DFT results

Compound & Case & Method & Result \\
\hline
the gas-phase oxygen transfer Ru(C6H6) + N2O → RuO(C6H6) + N2 & - & ωB97X-D3(BJ) & length of the reacting N–O bond in the second reactant 1.18 Å; Mayer bond order of the reacting N-O bond in the second reactant 1.74; reaction-site N charge in the second reactant from Hirshfeld population analysis 0.22 e \\
transition state of the gas-phase oxygen transfer Ru(C6H6) + N2O → RuO(C6H6) + N2 & reaction path with 2S+1 = 1 & ωB97X-D3(BJ) & N-O distance (breaking bond) 1.24 Å; Mayer bond order for the N-O bond being cleaved 1.55; length of the forming Ru–O bond 3.23 Å; Ru–O Mayer bond order (forming bond) 0.15 \\